Computed values

compound; space group; case; method; remark; defect formation energy [eV]
AgSbO3; C2/m; neutral H_i center, 30-atom cell, from the pure elements; GGA-PBEsol; -; -0.20
ScGa2AlN4; P-4m2; neutral Vac_Ga center, 32-atom cell, from the pure elements; GGA-PBEsol; doubtful: the cell, or its vacuum, may be too small for this result; 6.52
Cu11Sb3; Pm; neutral Vac_Cu center (site 2 of 11), 28-atom cell, Cu-rich; MACE-MPA-0 (machine-learned potential); -; -0.07
PtCuPS2; Cmc21; neutral P-on-S antisite (next to 2 Cu and 2 Pt), 30-atom cell, from the pure elements; GGA-PBEsol; -; 0.89